## Sc<sub>2</sub>MoGa<sub>5</sub>(1 0 0) (space group I4mm, #107), film 15.3 angstroms in thickness
HSE03 results
electron work function: 4.36 eV

## MgCd<sub>3</sub>S<sub>3</sub>Se(0 1 0) (space group Cm, #8), film 6.2 angstroms in thickness
PET-OMAD-S (machine-learned potential) results
surface energy σ: 0.47 J/m^2

## Y<sub>4</sub>Zn<sub>3</sub>Sn (space group R-3m, #166)
PET-OMAD-S (machine-learned potential) results
bulk modulus K: 62 GPa

## K<sub>2</sub>LaReN<sub>4</sub>(1 0 0) (space group I-4, #82), film 15.2 angstroms in thickness
hybrid DFT (HSE06) results
calculated E<sub>gap</sub>: 2.60 eV